{"formula": "Li5GaAs2S", "sg": "No. 119", "xc": "HSE06 hybrid DFT", "calculated band-gap energy [eV]": 1.8}
{"formula": "BeAl7Ta16O48", "sg": "No. 38", "xc": "HSE06 hybrid DFT", "calculated band-gap energy [eV]": 1.4}
{"formula": "Zn4Se3F2", "sg": "No. 141", "xc": "r2SCAN+rVV10", "calculated band-gap energy [eV]": 2.3}
{"formula": "Bi2Ti2O7 (bismuth pyrotitanate)", "sg": "No. 46", "xc": "G0W0 with spin-orbit coupling", "calculated band-gap energy [eV]": 3.7, "observed": "Bi2Ti2O7 (pyrochlore, Fd-3m): band gap = 2.8 eV (approximate)"}
{"formula": "Pb2Sb3O9Br", "sg": "No. 147", "xc": "HSE06+D3", "calculated band-gap energy [eV]": 2.9}
{"formula": "ScAuSi", "sg": "P-6m2", "xc": "r2SCAN meta-GGA", "calculated band-gap energy [eV]": 0.0}
{"formula": "ZrPt2Sn3", "sg": "Pn-3m", "xc": "r2SCAN+rVV10", "calculated band-gap energy [eV]": 0.0}
{"formula": "LaPrSn6", "sg": "No. 38", "xc": "r2SCAN meta-GGA", "remark": "4f levels left out", "calculated band-gap energy [eV]": 0.0}
{"formula": "Pd3Te2", "sg": "Cmcm", "xc": "GGA-PBEsol", "calculated band-gap energy [eV]": 0.0}
{"formula": "GdSn3V7WO28", "sg": "No. 1", "xc": "HSE06 hybrid DFT", "calculated band-gap energy [eV]": 4.1}
{"formula": "La4Zn2TaVO12", "sg": "No. 2", "xc": "r2SCAN+U", "calculated band-gap energy [eV]": 1.6}
{"formula": "(NH4)8(ClO4)(IO4)7", "sg": "No. 1", "xc": "HSE06+D3", "calculated band-gap energy [eV]": 4.2}
{"formula": "NaAg3O4", "sg": "No. 223", "xc": "r2SCAN meta-GGA", "calculated band-gap energy [eV]": 0.0}
{"formula": "RbAgTe", "sg": "No. 129", "xc": "HSE06+D3", "calculated band-gap energy [eV]": 1.7}
{"formula": "LiTlMgGeSe4", "sg": "No. 82", "xc": "r2SCAN meta-GGA", "calculated band-gap energy [eV]": 1.8}
{"formula": "ordered Sn0.0625Ge0.25Si0.6875", "sg": "No. 216", "xc": "HSE06 hybrid DFT", "calculated band-gap energy [eV]": 0.8}